Simulation summary

Crystal, Symmetry, System, Theory, Remark, Result, observed
cubic CrCo2Ga, No. 225, "substitutional Mo impurity at the Cr site, 1 of 8 replaced", DFT (LDA), doubtful: it includes the strain energy of another functional's geometry, substitution energy -0.02 eV, -
cubic HfNi5, No. 216, -, DFT (r2SCAN), -, magnetic moment 0.25 μB per atom, -
monoclinic Cu2HgGeSe2Te2, No. 5, "substitutional As impurity at the Te site, 1 of 8 replaced", r2SCAN+SOC, doubtful: it includes the strain energy of another functional's geometry, substitution energy 0.44 eV, -
Ba2Y2O5, C2/m, "(010) surface, 6.4 Å film", DFT (LDA), doubtful: it includes the strain energy of another functional's geometry, surface energy 1.10 J/m², -
ilmenite-type zinc metatitanate, No. 148, "substitutional In impurity at the Zn site, 1 of 8 replaced", DD-RSH-CAM, -, calculated widest gap near the Fermi level 3.676 eV; calculated gap between filled and empty levels 2.216 eV; net spin moment of the cell 1 μB; largest spin moment on one atom 0.704 μB, undoped ZnTiO3 (R-3): band gap = 3.1 eV
RuWO5, Pmma, "(100) surface, 3.8 Å film", mBEEF, -, work function 4.98 eV, -
tetragonal magnesium boronitride, No. 123, -, hybrid DFT (HSE06), -, formation energy -0.85 eV per atom, -
monoclinic ordered HgSn0.5Ge0.5AsP, No. 5, -, HSE12s, doubtful: it includes the strain energy of another functional's geometry, energy of mixing from Hg2SnGeAs4 and Hg2SnGeP4 in the I-4 structure 8.504 meV/atom, -